Calculated properties

nitrogen substituting for oxygen in amorphous indium gallium zinc oxide (In:Ga:Zn = 2:3:1) | HISS (remark: a learned potential made the glass; not checked against measurements, and a related check on crystals missed; a single hole may be bound too weakly) | SD of the (+1/0) CTL over sites 0.67 eV | site-to-site spread (1σ) in the (+1/0) defect level position above Ev 0.61 eV
Nb_Al defect 2.4 Å below the Al(111) surface | rev-vdW-DF2 (remark: this method missed its lab check on pure metals) | substitution energy E_sub (Nb on the Al site, elemental solid reference states) -0.76 eV | ΔE_seg (this site minus the equivalent site at 4.7 Å depth) 0.39 eV
amorphous In-Ga-Zn oxide (In:Ga:Zn = 3:2:1), In atom (bonded to 6 O at 2.08 to 2.28 Å), defect-free, quenched sample 8 | HSE06 on r2SCAN geometries (remark: such values missed their lab check, which had only other elements; a learned potential made the glass) | QCC C_Q for In-115 208 MHz
amorphous mixed oxide of indium, gallium and zinc in the atomic proportions 3:1:1, Ga atom (with a share of the trapped electrons; neighbours O at 1.84, 1.87 and 1.88 Å; nearest metal In at 2.60 Å; 2.95 Å from the defect) at an O vacancy holding one H (charge -1; as H on metal; the missing O was bonded to 3 In and 1 Zn; nearest metals In at 2.0 Å, Zn at 2.2 Å, In at 2.3 Å, In at 2.3 Å and Ga at 3.0 Å) | HSE06 ΔSCF on r2SCAN geometries (remark: not checked against measurements; a learned potential made the glass; it may ionize in a larger cell; metals trap two of the electrons, and in HSE06 such forms are almost never as stable as charge +1; includes a lasting rearrangement of the glass; without the cell's charged background, about 0.2 eV higher per unit of positive charge) | ΔBE(Ga 2p) relative to the Ga mean in the defect-free film -0.90 eV
4H-silicon carbide, C–N defect pair (C_Si–N_C), 4H polytype, charge 0, spin 1/2, on the hexagonal site of C and the quasi-cubic site of Si, about Cs symmetry, nucleus: C with 1 C at 1.57 Å and 3 Si at 1.91 to 1.93 Å, 1.57 Å from the atom with the most spin | HSE06 hybrid DFT | ¹³C hyperfine tensor eigenvalue with the smallest absolute value -19.3 MHz | ¹³C hyperfine tensor eigenvalue with the second-largest absolute value -22.5 MHz | largest-magnitude principal component of the carbon-13 HFC tensor -24.6 MHz | core spin-polarisation contribution to the ¹³C Fermi contact term 1.44 MHz
reaction Ru(EtCp)(dmpd)* → Ru(dmpd)* + (EtCp)* on Ru(0001) precovered with 1.3 dmpd per nm², 1.59 nm² cell, dmpd: 2,4-dimethylpentadienyl | harmonic transition-state theory on optB88-vdW//rev-vdW-DF2 (remark: the same calculation in rev-vdW-DF2 missed its lab check on clean surfaces' barriers; the path may rise further; a lower path may have been missed; only an estimate, as no saddle converged; may be too fast, as any rise to the separated fragments isn't counted) | log10(k1/s⁻¹), forward step, T = 200 °C -5.6 | log10(k1/s⁻¹), forward step, T = 300 °C -2.3 | log10(k1/s⁻¹), forward step, T = 400 °C 0.0 | log10 of the reactive sticking coefficient at 300 °C, neglecting site blocking by the layer -7.9
polar orthorhombic (Pca21) HfO2 with Be on 3.12% of the cation sites and compensating vacancies on 1.56% of the O sites, (111) film at 0% biaxial strain, one quasi-random Hf31BeO63 cell, uniform polarization reversal with the polar and spacer layers swapping roles | r2SCAN+rVV10 (remark: not checked against measurements) | E_reversed − E_initial (dopants fixed in place) -2.0 meV per formula unit | Psp (half the switching charge along c) 47.8 μC/cm2 | projection of the spontaneous electric polarisation onto the film normal 28.0 μC/cm2
surface reaction cyclo[CH2CH2CH2CHCH](ads) → cyclo[CH2CH2CHCHCH](ads) + H(ads) on Pt(111) | harmonic transition-state theory on RPBE//rev-vdW-DF2 | log10(k1/s⁻¹), forward step, T = 200 °C 4.9 | log10(k1/s⁻¹), forward step, T = 300 °C 6.4 | log10(k1/s⁻¹), forward step, T = 400 °C 7.5 | log10(k_rev/s⁻¹) at 300 °C, per site at unit coverages 5.5 | log10 of the reactive sticking coefficient at 300 °C -8.7
hydroxylated wurtzite ZnO(0001), OH_br density = 5.6 nm⁻² (br = bridging), reaction OH* + H2O2 → OOH* + H2O (surface group's replacement), surface cell area 1.08 nm² | r2SCAN+rVV10 (remark: the polar slab has an unscreened field; the product isn't quite the equation's) | ZPE correction to the reaction energy, separated reactants → separated products -0.03 eV
periodic bulk crystal of Y2O3 (space group Ia-3), etch reaction 1/2 Y2O3(s) + 3 HCl(g) + 2 THF(g) → YCl3(THF)2(g) + 1.5 H2O(g) | rev-vdW-DF2//r2SCAN+rVV10 (remark: only r2SCAN+rVV10 has a lab check's verdict) | ΔE_rxn per atom removed (overall reaction) -1.45 eV
a-GaZnO (Ga:Zn = 1:1), Zn atom (bonded to 4 O at 1.88 to 2.01 Å), pristine, quenched model 3 | HSE06 on r2SCAN geometries (remark: such values missed their lab check; a learned potential made the glass) | ⁶⁷Zn quadrupole coupling C_Q (eQV_zz/h) -18.7 MHz
amorphous In-Ga oxide (In:Ga = 1:2), O atom (neighbours Ga at 1.85 Å (which has 4 O), Ga at 1.89 Å (4 O), Ga at 2.05 Å (5 O); 2.8 Å from the defect) at an O vacancy (charge +2; the missing O was bonded to 1 In and 2 Ga; nearest metals In at 2.1 Å, Ga at 2.2 Å, Ga at 2.4 Å, Ga at 3.0 Å and Ga at 3.7 Å), 1 eV broadening, energy scale calibrated to ZnO's measured peak | LAK with a full core hole on r2SCAN geometries (remark: such values missed their lab check; a learned potential made the glass; includes a lasting rearrangement of the glass) | onset energy of the oxygen K-edge NEXAFS spectrum at the 0.25 Mb level 532.14 eV | O K-edge XAS centroid (528–548 eV) 538.89 eV | E_peak (O K-edge XAS, peak 1 of 4) 534.5 eV | E_peak (O K-edge XAS, 2nd of 4 peaks) 539.7 eV | O K-edge photoabsorption peak location (no. 3 of 4) 541.4 eV | photon energy of the 4th of 4 absorption maxima at the oxygen K edge 547.0 eV